Task: estimate the r2SCAN result for Cu6SnWSe4S4 in Imm2, orthorhombic.
Answer: lowest zone-center optical phonon frequency (negative if imaginary) 48.64 cm-1

Task: estimate the EAM (force field) result for Ta7Mo in Cmmm, orthorhombic (-2.4% biaxial strain parallel to (010)).
Answer: lowest zone-center optical phonon frequency (negative if imaginary) 81.50 cm-1

Task: estimate the MACE-MPA-0 (machine-learned potential) result for Sn3InN in Pm-3m.
Answer: lowest zone-center optical phonon frequency (negative if imaginary) -319.2 cm-1

Q: What does HSE06 give for Rb2ZnF6 in Fm-3m, cubic (using the Rb2HgF6 cell parameters) (remark: doubtful: the run may have ended in a false, metastable or unconverged electronic or spin state)?
A: The lowest zone-center optical phonon frequency (negative if imaginary) is -365.8 cm-1.

Q: What does PET-OMat-S (machine-learned potential) give for Sr2RhAl in R3m, rhombohedral?
A: The lowest zone-center optical phonon frequency (negative if imaginary) is 98.93 cm-1.

Q: What does HSE06 give for Sr2SnGaSi in Pm?
A: The lowest zone-center optical phonon frequency (negative if imaginary) is 75.66 cm-1.

Q: What does PBEsol give for ordered SnS0.4Te0.6 in Cm, monoclinic?
A: The lowest zone-center optical phonon frequency (negative if imaginary) is 12.55 cm-1.

Task: estimate the MACE-MPA-0 (machine-learned potential) result for Ir4P4Te3S in R3, rhombohedral ((0001) biaxial strain, ε∥ = +3%, ε⊥ = 0).
Answer: lowest zone-center optical phonon frequency (negative if imaginary) 91.56 cm-1

Q: What does r2SCAN give for NbTi5C6 in P-3m1, trigonal (uniaxially strained by +3% along [0001], zero transverse strain)?
A: The lowest zone-center optical phonon frequency (negative if imaginary) is 99.28 cm-1.

Task: estimate the r2SCAN result for Cs2SrGe2Se2S2 in C2/m.
Answer: lowest zone-center optical phonon frequency (negative if imaginary) 31.88 cm-1

Task: estimate the r2SCAN result for LuLi2GaS4 in I-4, tetragonal.
Answer: lowest zone-center optical phonon frequency (negative if imaginary) 91.61 cm-1, mean high-frequency relative permittivity 4.261, mean long-wavelength refractive index 2.064 and refractive index difference ne − no 0.051

Q: What does PBEsol give for Ca4GeSe5 in I4, tetragonal?
A: The lowest zone-center optical phonon frequency (negative if imaginary) is 76.54 cm-1, the mean high-frequency relative permittivity is 7.562, the mean long-wavelength refractive index is 2.750 and the refractive index difference ne − no is 0.148.

Task: estimate the MACE-MPA-0 (machine-learned potential) result for Na2TiSe3 in Imm2, orthorhombic.
Answer: lowest zone-center optical phonon frequency (negative if imaginary) 49.68 cm-1

Q: What does PBEsol give for Li2GeSe2Te in Imm2, orthorhombic (+3% biaxial strain parallel to (001))?
A: The lowest zone-center optical phonon frequency (negative if imaginary) is 54.99 cm-1.

Q: What does PET-MAD-S 1.6 (machine-learned potential) give for ordered Sn0.5Ge1.5C in P3m1, trigonal?
A: The lowest zone-center optical phonon frequency (negative if imaginary) is 82.06 cm-1.

Task: estimate the PBEsol result for CsAgOsO4 in I-4, tetragonal.
Answer: lowest zone-center optical phonon frequency (negative if imaginary) 48.71 cm-1